Simulation summary

HSE06+D3(BJ) run on In₂S₃ (R3̄m) finished: computed Eg^dir = 1.871 eV [experimental value: In2S3 (β, I41/amd): smallest direct gap = 2.0 eV (300 K, optical)]
r²SCAN run on TiAu3 (Pm-3m) finished: near-Fermi-level density of states (DOS, window half-width ≈ 0.2 eV) = 0.914 states/eV per atom, Fermi velocity averaged over the Fermi surface = 3.543 10⁵ m/s, spin polarization around the Fermi energy = 44.19 %, maximum local spin moment = 1.463 μB
r²SCAN run on Zr3Fe2Cu (P4/mmm) finished: E_f = -0.04 eV per atom
HSE06 run on CuIrNb₂Ti₂ (P4/mmm) finished: near-Fermi-level density of states (DOS, window half-width ≈ 0.2 eV) = 0.609 states/eV per atom